Calculations on a Pt interstitial (Pt_{i}) in Cd1 Mg3 Te4 [No. 215] (an ordered alloy) with DD-RSH-CAM (remark: a lower state may be missing; this method missed its lab check on levels) yield an emission linewidth at 300 K for electron capture by the +1 charge state of 0.35 eV.
Calculations on W at the Al position (WAl) in Al3 In1 P4 [No. 215] (an ordered alloy) with DD-RSH-CAM yield a full width at half maximum of the emission band at 300 K for hole capture at charge 0 of 0.26 eV.
Calculations on Ca on Ga's site in Ga3AlP4 [P-43m] (an ordered alloy) with DD-RSH-CAM (remark: this method missed its lab check on levels) yield an emission linewidth at 300 K for electron capture by the 0 charge state of 0.26 eV.
With HSE06, we obtain for Fe at the Mg position (FeMg) in Mg1 Se2 Zn1 [No. 115] (an ordered alloy) (remark: this method missed its lab check on levels) an emission linewidth at 300 K for electron capture by the +1 charge state of 0.32 eV.
With HSE06, we obtain for Bi on Mg's site in rutile MgF2 [P42/mnm] a full width at half maximum of the emission band at 300 K for hole capture at charge 0 of 0.82 eV.
Calculations on a Pt interstitial (Pt_{i}) in Al1 In1 P2 [No. 115] with DD-RSH-CAM (remark: a lower state may be missing; this method missed its lab check on levels) yield an emission linewidth at 300 K for electron capture by the +1 charge state of 0.35 eV.